Calculated properties

Compound	Space group	Case	Method	Calculated band-gap energy [eV]	experiment
GdCuO2	-	(11-20) slab, roughly 7 angstroms thick, using the ordered phase's crystallographic axes	HSE06 hybrid DFT	3.28	-
TaMo3CN	Imm2	-	DFT (PBEsol)	0.00	-
Ta2Co3Au2	R-3m	-	HSE06 hybrid DFT	0.00	-
Mg5HfAu6(1 0 0) surface	C2/m	20.9 Å slab	HSE06 hybrid DFT	0.00	-
BeZnTe2(0 1 0) surface	Cm	6.2 Å slab	HSE06 hybrid DFT	2.14	-
ordered Pt3Si0.75Ge0.25	P-42m	-	HSE06 hybrid DFT	0.00	-
NbGe2	P6422	(0001) surface, 13.5 Å film	HSE06 hybrid DFT	0.00	bulk NbGe2 (CrSi2 type, P6222): band gap 0 eV (metallic, no gap)
TiTa2Nb2C4	Cm	-	HSE06 hybrid DFT	0.00	-
Cs2LaAgI6	-	(10-10) slab, around 7 angstroms thick, outermost iodine swapped out for chlorine	HSEsol	3.89	-
CsIBrF	I4/mmm	-	DFT (PBEsol)	1.45	-
WSTe	Pmma	2D slab, number of layers: 2	r2SCAN+D3(BJ)	1.14	-
Mn2ZnO6(10-10) surface	P-31m	12.4 Å slab	vdW-DF-cx	0.00	-
CrCu8	I4/mmm	(001) surface, 5.4 Å film	DFT (PBEsol)	0.00	-
AlB3N2P2	Cm	-	HSE12	2.90	-
BeZn3S2Se2	R3m	(11-20) surface, 3.8 Å film	r2SCAN meta-GGA	3.50	-
W3OsS4	P-1	-	HSE06 hybrid DFT	0.00	-
RuIr3(1 1 0) surface	P4/mmm	3.8 Å slab	HISS	0.00	-
NiAuSn2	Pmmn	(100) surface, 3.8 Å film	DFT-LDA	0.00	-
Zr3ZnN	Cmcm	-	r2SCAN+rVV10	0.00	-
Ca2AuO2Br(11-20) surface	R-3m	7.5 Å slab	HSE06 hybrid DFT	3.65	-
YTiGe(1 0 0) surface	I4/mmm	6.0 Å slab	HSE12	0.00	-
KNaPdS2(0 1 0) surface	Cmc21	16.5 Å slab	HSE06 hybrid DFT	1.29	-
ordered Cu2NiSi0.5Ge0.5O5	Cm	-	M06-SX	3.86	-
CsMnBiCl6	P312	-	HSE06 hybrid DFT	4.79	-